Computed values

An O atom (bonded to 3 In; 3.25 Å from the defect) at interstitial H (charge -1; as a hydroxyl; nearest metals In at 2.7 Å, In at 2.8 Å, In at 2.8 Å, Ga at 2.8 Å and Ga at 2.9 Å) in amorphous InGaZnO4 of low density (4.75 g/cm³) was studied in LAK on r²SCAN geometries (remark: such values missed their lab check; a learned potential made the glass; it may ionize in a larger cell; metals trap two of the electrons, and in HSE06 such forms are almost never as stable as charge +1; includes a lasting rearrangement of the glass), where its C_Q(¹⁷O) equals 4.58 MHz.